Simulation summary

Calculations on solid Ir(C12H21Si)(C2H4)2 (C12H21Si has SMILES Cc1c(C)c([Si](C)(C)C)[c-](C)c1C) (P-1 molecular solid, 2 f.u. in each primitive cell, hypothetical packing borrowed from the analogous rhodium compound) with PBE0-D4//rev-vdW-DF2 (remark: the same calculation in rev-vdW-DF2 missed its lab check on differences between like compounds) yield a sublimation energy excluding zero-point and thermal contributions of 101.0 kJ/mol, a heat of sublimation at 298 K (approximated as static energy − 2RT) of 96.0 kJ/mol and a D4 dispersion contribution to the static sublimation energy of 115.5 kJ/mol. Calculations on solid Ti(C15H28N3)(NMe2)3 (C15H28N3 has SMILES CN(C)C(=NC1CCCCC1)[N-]C1CCCCC1) (crystalline molecular solid, P21/c symmetry, primitive-cell Z = 4) with PBE0-D4//rev-vdW-DF2 (remark: the same calculation in rev-vdW-DF2 missed its lab check on differences between like compounds) yield a sublimation energy excluding zero-point and thermal contributions of 114.8 kJ/mol, a latent heat of sublimation at 298 K of 111.2 kJ/mol and a D4 dispersion contribution to the static sublimation energy of 139.7 kJ/mol.